formula	symmetry	case	theory	remark	result
cubic AlAs (aluminum arsenide)	F-43m, no. 216	As primary knock-on atom (PKA), single 13.1 eV recoil event, 4 Al nearest neighbours, 144-atom supercell at 0 K, initial velocity ~3° from [100] and 52° from the vector to one of those neighbours, aimed to miss the Al atom 4.3 Å ahead by 1.9 Å	RPBE on r2SCAN geometries	not checked against measurements	trajectory maximum of E_pot − E_pot(perfect crystal) 10.58 eV
InGaZnO4 (IGZO)	-	O primary knock-on atom (PKA), layered, Ga/Zn ordering, b < a < c, PKA with 2 Ga and 2 Zn nearest neighbours, 182 atoms, 0 K, fired about 3° off the backward direction of one bond, 62° from the closest bond, 102° from [001], track passing 1.0 Å from the O atom 4.2 Å ahead, one simulation of a 15.7 eV kick	r2SCAN molecular dynamics	may be off, as a trajectory didn't conserve energy well; may depend on the k-points and the cell's size	excess potential energy over the defect-free crystal at t = 27.48 fs 11.24 eV; excess potential energy over the defect-free crystal at t = 42.66 fs 9.07 eV; excess potential energy over the defect-free crystal at t = 63.37 fs 10.48 eV; excess potential energy over the defect-free crystal at t = 94.01 fs 11.50 eV; excess potential energy over the defect-free crystal at t = 142 fs 10.11 eV; excess potential energy over the defect-free crystal at t = 208.6 fs 9.97 eV
ordered In0.5Ga0.5As	-	In primary knock-on atom (PKA), CuAu-type ordered zincblende, As_4 first-neighbour shell, 144 atoms, T = 0 K, direction about 3° from [-1-1-1] and 67° to the closest bond, passing 2.1 Å from the As atom 4.3 Å ahead, one MD run with a 9.09 eV recoil	r2SCAN molecular dynamics	may be off, as a trajectory didn't conserve energy well	excess potential energy over the defect-free crystal at t = 73.68 fs 4.57 eV; excess potential energy over the defect-free crystal at t = 113.23 fs 5.89 eV; excess potential energy over the defect-free crystal at t = 165.73 fs 6.33 eV; excess potential energy over the defect-free crystal at t = 248.23 fs 7.30 eV; excess potential energy over the defect-free crystal at t = 375.73 fs 6.27 eV; excess potential energy over the defect-free crystal at t = 563.23 fs 5.97 eV
Si2N2O (disilicon dinitride oxide)	-	N primary knock-on atom (PKA), sinoite (c < b < a), bonded to 3 Si, 200-atom model, 0 K, kick ~3° from [001], 63° from aiming at a bonded neighbour, trajectory line 0.2 Å from the N atom 4.8 Å ahead, 61.6 eV knock-on, one trajectory	r2SCAN molecular dynamics	-	excess potential energy over the defect-free crystal at t = 25.85 fs 26.94 eV; excess potential energy over the defect-free crystal at t = 39.23 fs 36.99 eV; excess potential energy over the defect-free crystal at t = 57.89 fs 44.59 eV; excess potential energy over the defect-free crystal at t = 87.37 fs 43.95 eV; excess potential energy over the defect-free crystal at t = 129.7 fs 40.62 eV; excess potential energy over the defect-free crystal at t = 195.41 fs 36.90 eV
MoS2 (molybdenum disulfide)	-	Mo primary knock-on atom (PKA), 2H polytype, 6-fold S-coordinated, 150-atom supercell at 0 K, r2SCAN+rVV10 lattice constants, recoil along [-0.32 1 -0.68 -0.47], 16° from the nearest bond direction, impact parameter 0.7 Å to the S atom 2.3 Å ahead, single trajectory at a 22.6 eV recoil	PBEsol on r2SCAN geometries	not checked against measurements	trajectory maximum of E_pot − E_pot(perfect crystal) 17.74 eV
Sb2Te3 (antimony telluride)	-	Te primary knock-on atom (PKA), tetradymite-type (R-3m), 3-fold Sb coordination of the PKA, 140 atoms, 0 K, r2SCAN+rVV10 lattice constants, PKA direction [0.93 -1 0.07 -0.01] in four-index hexagonal notation, 36° from the nearest PKA→neighbour bond vector, passing 1.8 Å from the Sb atom 2.4 Å along its path, one run with E_PKA = 8.29 eV	r2SCAN molecular dynamics	-	excess potential energy over the defect-free crystal at t = 81.26 fs 4.10 eV; excess potential energy over the defect-free crystal at t = 118.36 fs 5.25 eV; excess potential energy over the defect-free crystal at t = 177.77 fs 6.47 eV; excess potential energy over the defect-free crystal at t = 267.77 fs 5.81 eV; excess potential energy over the defect-free crystal at t = 395.27 fs 5.14 eV; excess potential energy over the defect-free crystal at t = 590.27 fs 5.32 eV